Computed values

Crystal, Symmetry, Functional, Remark, Energy of mixing from GeO2 and ZrO2 in the Pbcn structure [meV/atom]
ZrGe3O8, P2, SCAN, doubtful: it includes the strain energy of another functional's geometry, 44.54
cubic Zr3GeO8, "P-43m, cubic", DFT-LDA, doubtful: it includes the strain energy of another functional's geometry, -105.2